Calculated properties

Task: estimate the r2SCAN meta-GGA result for an arsenic-for-germanium substitution (next to 2 Ge, 4 Mo and 5 Ti) in monoclinic Ti₄Mo₂Ge₅ (titanium molybdenum germanide) (C2/c) (substitution level 1/20).
Answer: lattice parameter a 9.443 Å, lattice parameter b 16.81 Å, cell parameter along the c axis 5.191 Å, mean dopant-site bond length (CN = 11) 2.792 Å and ΔV/V (per-atom volumes) -0.035 %

Q: What does r2SCAN meta-GGA give for monoclinic La₈P₄S₃ (C2/m)?
A: The lattice parameter a is 11.92 Å, the lattice parameter b is 11.95 Å, the cell parameter along the c axis is 8.441 Å, the theoretical density is 5.190 g/cc, the average distance from each atom to its closest neighbor is 2.960 Å and the conventional-cell β is 134.9 deg.

Q: What does HSE06 hybrid DFT give for hexagonal LuCuO₂ (lutetium copper oxide) (P6₃/mmc)?
A: The lattice parameter a is 3.445 Å and the cell parameter along the c axis is 11.42 Å.

Q: What does r2SCAN meta-GGA give for Sc4AsSe4 (I4/m)?
A: The lattice parameter a is 8.600 Å, the cell parameter along the c axis is 5.484 Å, the theoretical density is 4.673 g/cc, the average distance from each atom to its closest neighbor is 2.659 Å and the shortest interatomic distance is 2.616 Å.

Q: What does r2SCAN meta-GGA give for an aluminum-for-gallium substitution in tetragonal Hf-Zr-Ga compound HfZr₂Ga₂ (P4/mbm) (substitution level 1/12)?
A: The lattice parameter a is 7.286 Å, the cell parameter along the c axis is 3.714 Å, the mean dopant-site bond length (CN = 9) is 2.840 Å and the ΔV/V (per-atom volumes) is 0.279 %.

Task: estimate the r2SCAN meta-GGA result for tetragonal Ta-Ru-Pt compound Ta₂RuPt (I4/mmm).
Answer: lattice parameter a 4.069 Å and cell parameter along the c axis 7.696 Å

Task: estimate the r2SCAN meta-GGA result for an indium-for-palladium substitution (site 2 of 4) in tetragonal Pt-Pd-Au compound PtPd₉Au₂ (P4/mmm) (substitution level 1/18).
Answer: lattice parameter a 3.945 Å, cell parameter along the c axis 11.97 Å, mean dopant-site bond length (CN = 12) 2.823 Å and ΔV/V (per-atom volumes) 1.179 %

Task: estimate the r2SCAN meta-GGA result for Ga substituting for In (7-fold site) in Sr3Au2In7 (C2/m) (1 in 21).
Answer: lattice parameter a 10.75 Å, lattice parameter b 6.232 Å, cell parameter along the c axis 10.14 Å, mean dopant-site bond length (CN = 7) 2.958 Å and ΔV/V (per-atom volumes) -0.877 %

Q: What does r2SCAN meta-GGA give for As substituting for Sb in CaPtSb (Pnma) (25% As)?
A: The lattice parameter a is 7.324 Å, the lattice parameter b is 4.534 Å, the cell parameter along the c axis is 7.834 Å, the mean dopant-site bond length (CN = 4) is 2.654 Å and the ΔV/V (per-atom volumes) is -2.961 %.

Task: estimate the r2SCAN meta-GGA result for a strontium-for-magnesium substitution (4-fold site) in majindeite (Mg₂Mo₃O₈) (substitution level 1/4) (remark: doubtful: this method may have relaxed the cell to another structure than the given one).
Answer: lattice parameter a 5.801 Å, cell parameter along the c axis 10.57 Å, mean dopant-site bond length (CN = 4) 2.221 Å and ΔV/V (per-atom volumes) 3.949 %

Task: estimate the HSE06 hybrid DFT result for tetragonal silver tetraiodomercurate(II) (Ag₂HgI₄) (I4̄2m).
Answer: lattice parameter a 6.604 Å and cell parameter along the c axis 12.82 Å

Task: estimate the r2SCAN meta-GGA result for a gallium-for-boron substitution in tetragonal Nb₂RuB₂ (niobium ruthenium boride) (P4/mnc) (substitution level 1/16).
Answer: lattice parameter a 5.942 Å, cell parameter along the c axis 6.854 Å, mean shortest interatomic distance from the doping site 2.124 Å and ΔV/V (per-atom volumes) 2.102 %

Task: estimate the r2SCAN meta-GGA result for hexagonal Mg-Sc-Au compound MgScAu₂ (P6₃/mmc).
Answer: lattice parameter a 4.547 Å and cell parameter along the c axis 8.591 Å

Q: What does r2SCAN meta-GGA give for monoclinic Ca-Ni-Cu-Al compound Ca₃Ni₆Cu₂Al (C2/m)?
A: The lattice parameter a is 8.853 Å, the lattice parameter b is 5.111 Å and the cell parameter along the c axis is 8.433 Å.

Task: estimate the r2SCAN meta-GGA result for ZrFe6P4 (P-6m2).
Answer: lattice parameter a 6.415 Å and cell parameter along the c axis 3.470 Å

Q: What does r2SCAN meta-GGA give for a cadmium-for-silicon substitution in C54 titanium disilicide (Fddd) (with 3.12% cadmium)?
A: The lattice parameter a is 4.806 Å, the lattice parameter b is 8.271 Å, the cell parameter along the c axis is 8.568 Å, the mean dopant-site bond length (CN = 10) is 2.748 Å and the ΔV/V (per-atom volumes) is 1.608 %.